PBEsol ΔSCF on r2SCAN+rVV10 geometries predicts that a surface Ni atom (bonded to H and 3 Si, and to Si of the adsorbate; 0.2 Å above the adsorbate-free surface's top heavy atom) beside intact adsorbed SiH2 on bare NiSi(010), in the setting Pnma, whose b is the shortest axis (coverage 0.89 per nm²) (remark: its lab check passed, but had no case like this; the thin slab distorts; the surface is metastable, as it has a lower form; at best metastable, as a reacted form is lower; a bond of the surface opens) has a core-level Ni 2p3/2 binding-energy shift (relative to the substrate's own line) of -0.85 eV.